Calculated properties

Q: What does HSEsol give for the Mg3ZnO4(11-20) surface (R-3m) (thickness t = 7.5 Å)?
A: The VBM depth below vacuum is 5.68 eV.

Task: estimate the DFT-PBEsol result for the (0001) surface of ilmenite-type MgGeO3 (R-3) (4.6 Å film).
Answer: VBM depth below vacuum 5.08 eV

Q: What does DFT-PBEsol give for the magnesium germanium nitride(11-20) surface (R3m) (thickness t = 9.6 Å)?
A: The VBM depth below vacuum is 4.91 eV.

Task: estimate the TPSS result for the (11-20) surface of w-BN (P63mc) (12.7 Å film).
Answer: VBM depth below vacuum 6.66 eV

Task: estimate the DFT-PBE result for the SrCaTi2O6(100) surface (I-42m) (thickness t = 5.4 Å).
Answer: VBM depth below vacuum 5.59 eV

Task: estimate the DFT (LDA) result for the ScGaN2(10-10) surface (R-3m) (thickness t = 3.6 Å).
Answer: VBM depth below vacuum 4.79 eV

Task: estimate the DFT (LDA) result for a freestanding sheet of 1T-tin diselenide (2 monolayers).
Answer: VBM depth below vacuum 6.14 eV

Task: estimate the DFT (LDA) result for the SnSiO4(010) surface (Cmmm) (thickness t = 12.9 Å).
Answer: VBM depth below vacuum 7.76 eV

Q: What does PBE+D3(BJ) give for a freestanding sheet of 3R-molybdenum diselenide (5 monolayers) (remark: doubtful)?
A: The VBM depth below vacuum is 4.98 eV.

Task: estimate the DFT-PBE result for the brannerite cadmium metavanadate(010) surface (thickness t = 7.1 Å).
Answer: VBM depth below vacuum 6.99 eV

Task: estimate the DFT-PBE result for the Al2CS(11-20) surface (R3m) (thickness t = 13.8 Å).
Answer: VBM depth below vacuum 4.74 eV

Q: What does BLYP give for the FeTeS(010) surface (P21/c) (thickness t = 5.9 Å) (remark: doubtful)?
A: The VBM depth below vacuum is 4.27 eV.

Q: What does DFT (LDA) give for a freestanding sheet of silver nitrite (Imm2) (1L nanosheet)?
A: The VBM depth below vacuum is 6.27 eV.

Task: estimate the DFT-PBE result for the wurtzite magnesium telluride(10-10) surface (thickness t = 12.0 Å).
Answer: VBM depth below vacuum 5.81 eV

Q: What does HSE06@PBE give for a freestanding sheet of Sn2GeS2Se4 (Cm) (1L nanosheet) (remark: doubtful)?
A: The VBM depth below vacuum is 6.20 eV.

Task: estimate the HSE06@PBE result for the GeSiO4(001) surface (P21) (thickness t = 21.4 Å).
Answer: VBM depth below vacuum 9.51 eV

Task: estimate the DFT-PBEsol result for the MgZn3O4(11-20) surface (R3m) (thickness t = 6.4 Å).
Answer: VBM depth below vacuum 5.75 eV

Task: estimate the HSE06@PBE result for the LiAg3Cl4(100) surface (C2/m) (thickness t = 19.1 Å).
Answer: VBM depth below vacuum 7.16 eV

Q: What does LAK give for the (110) surface of rock-salt CaTe (Fm-3m) (11.1 Å film)?
A: The VBM depth below vacuum is 4.40 eV.

Experimentally, CdTe (F-43m) has an ionisation energy of 5.7 eV.
Q: What does SCAN give for the (11-20) surface of wurtzite CdTe (P63mc) (13.8 Å film)?
A: The VBM depth below vacuum is 5.53 eV.

Q: What does rev-vdW-DF2 give for the (010) surface of In2AlP2As (Imm2) (12.4 Å film)?
A: The VBM depth below vacuum is 5.34 eV.

Task: estimate the TPSS result for the (001) surface of NaSbO2 (C2/c) (4.4 Å film).
Answer: VBM depth below vacuum 4.91 eV

Q: What does DFT-PBE give for the InAlPAs(11-20) surface (R3m) (thickness t = 8.2 Å)?
A: The VBM depth below vacuum is 5.31 eV.

Task: estimate the r²SCAN+D4 result for a freestanding sheet of Bi4SeTe5 (P2/m) (2 monolayers).
Answer: VBM depth below vacuum 5.18 eV